compound; space group; functional; result
LaAg2CuF8; P-1; r2SCAN+U; "orbital-resolved DOS at EF for Ag 4d (eV⁻¹ per Ag atom) 1.63; orbital-resolved DOS at EF for La 5d (eV⁻¹ per La atom) 0.027; orbital-resolved DOS at EF for La 4f (eV⁻¹ per La atom) 0.012; orbital-resolved DOS at EF for Cu 3d (eV⁻¹ per Cu atom) 0.029; orbital-resolved DOS at EF for F 2p (eV⁻¹ per F atom) 0.17"
Sr2Zn3Sn5; Ibam; r2SCAN; "orbital-resolved DOS at EF for Sr 4d (eV⁻¹ per Sr atom) 0.17; orbital-resolved DOS at EF for Zn 3d (eV⁻¹ per Zn atom) 0.008; orbital-resolved DOS at EF for Sn 5s (eV⁻¹ per Sn atom) 0.064; orbital-resolved DOS at EF for Sn 5p (eV⁻¹ per Sn atom) 0.31"